Simulation summary

Compound & Space group & Functional & Remark & Formation energy [eV/atom] \\
\hline
ReAlSn & P4/nmm, tetragonal & vdW-DF3-opt1 & doubtful: it includes the strain energy of another functional's geometry & 0.0 \\
Co2Al2SnSi & Imma & GAM & - & -0.1 \\
Mg2BeHgZn2S6 & C2 & HSE & doubtful: it includes the strain energy of another functional's geometry & -1.0 \\
Sc2InAlN4 & Pm & GGA-PBEsol & - & -1.2 \\